Computed values

Cl_i in amorphous InGaZnO4 with a low mass density of 4.75 g/cm³, charge -1, as a chloride ion, with Cl bonded to Zn at 2.25 Å, Zn at 2.67 Å by r2SCAN meta-GGA (remark: a learned potential made the glass) → highest harmonic wavenumber of the defect with the host atoms frozen 242 cm-1, net charge on that Cl (Bader partitioning) -0.67 e